Computed values

## Pca2₁ ZrO2 with 6.25% Ge on the cation sites, unstressed, one Zr30Ge2O64 SQS, uniform polarization inversion, polar → tetragonal → reversed polar
LDA results
remark: not checked against measurements
switching barrier Eb: 22.0 meV per formula unit
relative energy of the reversed state (initial state = 0, dopants not redistributed): 9.4 meV per formula unit
half of the polarisation reversal 2P_s along the c-axis: 48.0 μC/cm²

## amorphous mixed oxide of indium, gallium and zinc in the atomic proportions 2:1:2, In atom (neighbours O at 2.05, 2.11, 2.16 and 2.19 Å; H at 1.87 Å; nearest metal Zn at 3.07 Å; 1.87 Å from the defect) at an O vacancy holding two H (charge 0; as two H on metals; the missing O was bonded to 3 In and 1 Ga; nearest metals Ga at 1.9 Å, In at 2.3 Å, In at 2.6 Å, In at 2.6 Å and Ga at 3.3 Å)
HSE06 ΔSCF on r²SCAN geometries results
remark: not checked against measurements; a learned potential made the glass
indium 3d core-level binding energy minus its mean value in the film without defects: -0.12 eV

## clean Ru(0001) surface, reaction Ru(tmm)(CO)3 → Ru(tmm)(CO)3* (between the inhibitors; Ru(tmm)(CO)3 = tricarbonyl(trimethylenemethane)ruthenium) at a full inhibitor layer of isopropanol (bound by iPrOH → C3H7O* + ½ H2; 3.8 per nm²), lateral cell area 1.57 nm², under 10 Pa of gas
transition-state theory on rev-vdW-DF2//r²SCAN+rVV10 results
remark: not checked against measurements; from a constrained structure, not a true saddle; other bonds change too; the top may be a constrained point on the way into the layer; with estimated vibrations
log10 of the site-normalized net reaction rate in s⁻¹ at 150 °C, with competing channels neglected: -13.6
log10 of the site-normalized net reaction rate in s⁻¹ at 250 °C, with competing channels neglected: -11.2
log10 of the site-normalized net reaction rate in s⁻¹ at 350 °C, with competing channels neglected: -9.5

## wurtzite AlN doped with 50% Sc on the cation sites, with the dopants aligned in continuous columns along the c axis, fully relaxed Al24Sc24N48 supercell, single-domain
HSE06 results
elastic stiffness C11: 292 GPa
elastic stiffness C12: 160 GPa
elastic stiffness C13: 140 GPa
elastic stiffness C33: 134 GPa
elastic stiffness C44: 113 GPa

## gaseous IrCp(CO)(CNMe)⁻, doublet, anion of: carbonyl(cyclopentadienyl)(methyl isocyanide)iridium
ωB97X-D3(BJ) results
remark: the ion is at best metastable
Hirshfeld spin on the bound CO: 0.01
Hirshfeld spin population on the methyl isocyanide ligand: 0.67

## step Si2H6* + Cl* → SiH3SiH2* + HCl* on the Ni-terminated δ-Ni2Si(100) surface (axis setting b < a < c)
r²SCAN+rVV10//rev-vdW-DF2 results
remark: the same calculation in rev-vdW-DF2 missed its lab check
E_act vs. separately adsorbed reactants: 1.45 eV

## wurtzite-structure AlN with 25% of its cation sites occupied by Er, fully relaxed, single Al36Er12N48 SQS
PBEsol results
static dielectric constant perpendicular to c at fixed strain: 9.92
static dielectric constant along c at fixed strain: 12.68

## α-AlF3(01-12) with one extra AlF3 formula unit, reaction Al(acac)* + F* + Sn(acac)2(g) → Al(acac)2* + SnF(acac)(g) at the added Al atom (originally bonded to 5 F), 1.92 nm^2 surface supercell
ωB97M-V//r²SCAN+rVV10 results
remark: not checked against measurements; a state may be metastable
reaction energy of ligand uptake: -0.79 eV